Simulation summary

Formula	Space group	System	Functional	Remark	Result
quartz (SiO₂)	P3₂21	C_{O}–C_{Si}, charge +2, C1 symmetry, local vibrational mode: the highest of 4	HSE06 at r2SCAN's lattice	its lab check passed, but had no case like this	mode frequency (harmonic) 1680 cm-1
otherwise H-covered Si(110)	-	loss peak (mostly the symmetric Ge-H stretch of GeH3 bonded to Si) in the infrared difference spectrum (after less before, reacting groups only, field normal to the surface, 20 cm-1 line width) of the step GeH3* → GeH* + H2(g) (at two bonded surface atoms (Si-GeH3 and Si-H)), 1.3 nm² cell	r2SCAN+rVV10	the product may have lower forms	harmonic normal-mode frequency 2112 cm-1